DFT results

Task: estimate the PET-OMAD-S (machine-learned potential) result for tetragonal HfTiN2O (space group I4mm) (-1.6% biaxial strain parallel to (110)).
Answer: volume per atom 15.1 Å³/atom

Q: What does TPSS give for B2 iron monosilicide?
A: The DOS near E_F (about ±0.4 eV) is 0.490 states/eV per atom.

Experiment gives unstrained MnPt3 (Pm-3m) an ordered moment of 3.72 μB (for Mn, Mn site, incompletely ordered alloy, polarized neutron diffraction).
Task: estimate the PBEsol result for Cu3Au-type MnPt3 (-1% biaxial strain parallel to (111)).
Answer: DOS near E_F (about ±0.2 eV) 0.821 states/eV per atom, mean Fermi speed 4.013 10⁵ m/s, DOS spin polarization near E_F 31.83 %, max. atomic spin moment m_s 3.739 μ_B, strain energy 4.259 meV atom⁻¹ and average in-plane stress (tensile positive) -4.870 GPa

Q: What does HSE06 give for In3AlN2SbP (space group Cm)?
A: The volume per atom is 20.6 Å³/atom.

Q: What does r²SCAN give for tetragonal HfTaSi (space group P4/nmm)?
A: The volume per atom is 17.7 Å³/atom.

Task: estimate the r²SCAN result for monoclinic RhCu2 (space group C2/m).
Answer: DOS near E_F (about ±0.2 eV) 1.198 states/eV per atom, G_H 55.08 GPa, Young's modulus (Voigt–Reuss–Hill average) 151.0 GPa, isotropic Poisson ratio (VRH) 0.371, longitudinal sound speed in the polycrystalline material 5.108 km/s and v_t (polycrystal) 2.313 km/s

Task: estimate the PET-OMat-S (machine-learned potential) result for trigonal GaInAsN (space group P3m1).
Answer: G_H 13.35 GPa, Young's modulus (Voigt–Reuss–Hill average) 37.60 GPa, single-crystal elastic constant C11 78.58 GPa, single-crystal elastic constant C12 52.34 GPa, single-crystal elastic constant C13 57.89 GPa and single-crystal elastic constant C33 148.7 GPa

Q: What does r²SCAN give for tetragonal NbSbO5 (space group P4/n)?
A: The lowest q = 0 optical phonon frequency ν_opt (minus sign if imaginary) is 73.14 cm⁻¹.

Q: What does r2SCAN+rVV10 give for delafossite copper aluminum dioxide (space group R-3m) (+3% biaxial strain parallel to (10-10))?
A: The strain energy is 26.05 meV atom⁻¹ and the average in-plane stress (tensile positive) is 13.36 GPa.

Q: What does rev-vdW-DF2 give for tetragonal Ca3W2As6 (space group I4/mmm)?
A: The E_form is -0.38 eV/atom.

Q: What does CHGNet 0.3.0+D3(BJ) (machine-learned potential) give for Te2Se (space group P63mc) (remark: doubtful: it relaxed to a cell whose proportions differ from the given one's by over 8%)?
A: The lowest q = 0 optical phonon frequency ν_opt (minus sign if imaginary) is -48.65 cm⁻¹.

Task: estimate the HSE06 result for orthorhombic ordered Ge0.25Si0.75 (space group Pmn21).
Answer: calculated VBM–CBM gap 1.09 eV

Q: What does PBEsol give for hexagonal TiGaB (space group P-6m2) (+1% equibiaxial strain in (0001), other strain components zero)?
A: The lowest q = 0 optical phonon frequency ν_opt (minus sign if imaginary) is 127.2 cm⁻¹.

Q: What does PBEsol give for orthorhombic NbV3Ni2 (space group Fmm2)?
A: The E_form is -0.07 eV/atom.

Task: estimate the PBEsol+DMFT result for hexagonal Zr2PtPdGa2 (space group P-6m2).
Answer: long-time d-shell moment in the paramagnet (maximum over sites) 0.024 μ_B, maximum equal-time d-shell moment 0.797 μ_B and ratio of the quasiparticle effective mass to the band mass 1.003

Task: estimate the PBEsol result for tetragonal ScAl2N3 (space group I-4m2) (+2% [001] uniaxial strain).
Answer: volume per atom 11.7 Å³/atom